Crystal; Symmetry; Case; Method; Remark; Result
(110) tetragonal calcium squarate surface; I41/amd; 9.7 Å thick film; HISS; -; calculated lowest direct band-gap energy E_dir 5.788 eV
orthorhombic ordered Ga0.875Al0.125Sb; Amm2; Ge on the Ga site (site 3 of 4), substituted fraction x = 1/14; HSE06 hybrid DFT; -; "calculated widest gap in the density of states around E_F 0.268 eV; calculated HOMO-LUMO gap 0.000 eV"
orthorhombic AuBaLuTe3; Cmcm; -; DFT (PBEsol); -; "speed of sound (shear waves, polycrystal) 1.510 km/s; θ_D^el 161.7 K"
monoclinic AlAs2Ga3In2P4; C2; -; DFT (PBEsol); -; mean atomic volume 23 Å^3/atom
(010) orthorhombic BeBr3Cs surface; Cmc21; 14.2 Å thick film; N12-SX; doubtful: the cells may differ in a second way, such as a distortion that only some of them made, so their differences needn't come from the stated change; calculated band-gap energy 5.7 eV
hexagonal CoIn3Y8; P63mc; neutral Co-on-In antisite, 24-site supercell, all Δμ = 0 relative to the elemental phases; DFT-LDA; doubtful: it includes the strain energy of another functional's geometry; ΔE_f 2.3 eV
MgScZr2; -; (110)-oriented film, ≈9-Å-thick layer; DFT (PBEsol); -; "lattice parameter along the a axis 4.450 Å; lattice parameter b 9.059 Å; mean distance to the closest neighbouring atom 3.022 Å; thickness between the outermost atoms 6.872 Å"
Rh3In; Pmmn; (001) surface, 9.5 Å film; HSE06 hybrid DFT; -; calculated band-gap energy 0.0 eV
Ta2Ru3Si2; R3m; Ni substituting for Ru (site 1 of 3), 1 in 12; PBEsol+SOC; doubtful: the moment doesn't fit the electron count, so bands are partly filled on this k-mesh; "net spin magnetization integrated over the cell 1.04 μB; maximum local spin moment 0.232 μB; maximum magnitude of the site-projected orbital moment 0.027 μB"
orthorhombic Al6Co5Ni; Immm; -; HSE06 hybrid DFT; -; calculated band-gap energy 0.0 eV
USn3; Pm-3m; (111) surface, 10.5 Å film; HSE06 hybrid DFT; not the ground state; near-Fermi-level density of states (DOS, window half-width ≈ 0.2 eV) 0.596 states/eV per atom
(001) orthorhombic AuGaZr surface; Pnma; 11.8 Å thick film; r2SCAN meta-GGA; -; near-Fermi-level density of states (DOS, window half-width ≈ 0.2 eV) 0.787 states/eV per atom
(11-20) hexagonal C2InNb4Se surface; P-6m2; 6.5 Å thick film; HSE06 hybrid DFT; doubtful: it includes the strain energy of another functional's geometry; surface energy σ 2.1 J/m2
InGa6AlN8; P3m1; neutral N vacancy (site 7 of 8), 48-atom cell; HSE06 hybrid DFT; doubtful: the k-mesh, or the interpolation on it, may be too coarse; "net spin magnetization integrated over the cell 0.500 μB; maximum local spin moment 0.062 μB"
SrCoZnP; P4/nmm; neutral Zn-on-Co antisite, 32-atom cell, from the pure elements; r2SCAN meta-GGA; -; ΔE_f 1.3 eV
(010) monoclinic AsMgPSn surface; Cc; 12.7 Å thick film; HSE06 hybrid DFT; -; calculated lowest direct band-gap energy E_dir 1.895 eV
rhombohedral Mn3Te8V; R-3m; two-dimensional (2D) nanosheet, 1-layer slab; HISS; doubtful: this k-mesh is coarse for a metal; WF 5.3 eV
Ti3NSe; Cmcm; (110) surface, 9.2 Å film; r2SCAN meta-GGA; -; surface energy σ 1.7 J/m2
Sn2Ge6Se7Te; Pm; neutral Ge-on-Sn antisite (site 1 of 2), 32-atom cell, from the pure elements; HSE06 hybrid DFT; doubtful: it includes the strain energy of another functional's geometry; ΔE_f 0.4 eV
(110) tetragonal BiMg2Pd surface; P4/mmm; 4.6 Å thick film; r2SCAN meta-GGA; -; WF 3.9 eV
tetragonal GePd4Se8; I-4m2; neutral Ge-on-Se antisite (3-fold site), 26-site supercell, all Δμ = 0 relative to the elemental phases; PET-OMAD-S (machine-learned potential); -; ΔE_f -0.1 eV
orthorhombic BiNa2Rb; Pmmn; As on the Bi site, x_As = 25%; HSE06 hybrid DFT; -; "calculated widest gap in the density of states around E_F 0.283 eV; calculated HOMO-LUMO gap 0.283 eV"
trigonal ordered Sc0.5In0.5N; P3m1; -; DFT (PBEsol); doubtful; "average ε_∞ 7.352; directionally averaged long-wavelength refractive index 2.712"
(010) orthorhombic silver indium ditelluride surface; Pna21; 9.1 Å thick film; DFT (PBEsol); -; ionization potential (IP) 5.2 eV